Calculated properties

DFT-PBEsol gives Cd3HgSe2Te2 [Amm2] a median energy of the optical transitions of 3.201 eV.
SOGGA gives Na2TeF6 [P-31m] (P-31m atomic arrangement with 33% mixed pairs) a median energy of the optical transitions of 5.227 eV.
DFT-PBEsol gives CdSnO3 (cadmium metastannate) [R-3c] ((0001) in-plane biaxial strain of +1%) a median energy of the optical transitions of 6.925 eV, an energy relative to the unstrained cell of 2.452 meV/atom and a mean in-plane stress, positive in tension of 3.347 GPa.
HSE06+BSE predicts that PbCdSe2 [Pmc21] has a median energy of the optical transitions of 4.039 eV.
DFT-PBEsol gives Tl3SO3F3 [R3] a median energy of the optical transitions of 5.922 eV.
DFT-PBEsol predicts that Fr2PtF6 [Fm-3m] (at the lattice parameters of Fr2NiF6) has a median energy of the optical transitions of 11.34 eV.
DFT (r2SCAN) predicts that K2NaYCl6 [R-3] (+3% biaxial strain in the (0001) plane) has a median energy of the optical transitions of 10.12 eV, an energy relative to the unstrained cell of 5.638 meV/atom and a mean in-plane stress, positive in tension of 1.129 GPa.
DFT (r2SCAN) predicts that MgO [P3m1] (on the lattice of ZnO) has a median energy of the optical transitions of 10.13 eV.
DFT (r2SCAN) gives La3Cu3Sb4 [I-43d] (-1.5% biaxial strain in the (110) plane) a median energy of the optical transitions of 2.428 eV, an energy relative to the unstrained cell of 5.670 meV/atom and a mean in-plane stress, positive in tension of -2.503 GPa.
SCAN gives PbZn7S7Se [P3m1] a median energy of the optical transitions of 5.984 eV.
DFT (r2SCAN) predicts that Li9NS3 [Pm-3m] has a median energy of the optical transitions of 7.383 eV.
DFT-PBEsol gives SrPbZn2Cl8 [I-4] (at the lattice parameters of SrCaZn2Cl8) a median energy of the optical transitions of 8.160 eV.
DFT-PBEsol predicts that CsBrF6 (cesium hexafluorobromate) [R-3m] (at the lattice parameters of CsClF6) has a median energy of the optical transitions of 7.141 eV.
DFT (r2SCAN) predicts that MgZnGeO4 [Cm] has a median energy of the optical transitions of 10.32 eV.
DFT (r2SCAN) predicts that wurtzite gallium arsenide (shear strain of +3.6% between the [0001] and [1-100] directions) has a median energy of the optical transitions of 4.139 eV, an energy relative to the unstrained cell of 3.484 meV/atom and a shear stress of 1.367 GPa.
r2SCAN+rVV10 gives SnPb5O8 [P-1] a median energy of the optical transitions of 5.617 eV.
DFT (r2SCAN) gives monoclinic yttrium oxide (at 5 GPa) a median energy of the optical transitions of 9.657 eV.
M06 gives K2LiScBr6 [P4/mcc] a median energy of the optical transitions of 10.19 eV.
DFT (r2SCAN) gives Ba2ScBiSn2O9 [Cmmm] (at the lattice parameters of Ba2ScBiPb2O9) a median energy of the optical transitions of 6.263 eV.
HSE06+BSE gives SrO (strontium oxide) [P63/mmc] ((11-20) in-plane biaxial strain of +1%) a median energy of the optical transitions of 7.740 eV.
DFT-PBEsol gives LaBiIn2O6 [Pmn21] ((010) in-plane biaxial strain of -0.5%) a median energy of the optical transitions of 6.370 eV, an energy relative to the unstrained cell of 0.529 meV/atom and a mean in-plane stress, positive in tension of -1.007 GPa.
mTASK predicts that AlB4N5 [Imm2] has a median energy of the optical transitions of 13.54 eV.
mBEEF predicts that Ba2AgLiTe2F2 [P-4m2] (shear strain of +6.75% between the [001] and [100] directions) has a median energy of the optical transitions of 5.360 eV.
SG4 predicts that YLuAl2O6 [P-3m1] has a median energy of the optical transitions of 10.02 eV.
DFT (r2SCAN) predicts that LuSeH [P-6m2] has a median energy of the optical transitions of 5.682 eV.
DFT-PBEsol gives double perovskite tricalcium tungstate (uniaxially strained by +1.2% along [100]) a median energy of the optical transitions of 7.549 eV, an energy relative to the unstrained cell of 0.837 meV/atom and a uniaxial stress, positive in tension of 1.968 GPa.
HSE06+BSE predicts that Te2O2SeS [Pm] ((001) biaxial strain, ε∥ = +2%, ε⊥ = 0) has a median energy of the optical transitions of 4.101 eV.
DFT-PBEsol predicts that RbAlSe2O8 [P-3m1] (at 8 GPa) has a median energy of the optical transitions of 10.46 eV.
DFT-PBEsol gives MgHfF6 [P-31c] a median energy of the optical transitions of 13.08 eV.
r2SCAN+D3(BJ) gives ZrSe3 [P21/m] (+3% biaxial strain in the (001) plane) a median energy of the optical transitions of 4.399 eV, an energy relative to the unstrained cell of 15.57 meV/atom and a mean in-plane stress, positive in tension of 3.351 GPa.
DFT-PBEsol gives Sc2In2N3F3 [C2] a median energy of the optical transitions of 5.381 eV.
DFT (r2SCAN) gives ZrSnSi2O8 [I-4] ((001) in-plane biaxial strain of +3%) a median energy of the optical transitions of 9.726 eV, an energy relative to the unstrained cell of 23.84 meV/atom and a mean in-plane stress, positive in tension of 12.66 GPa.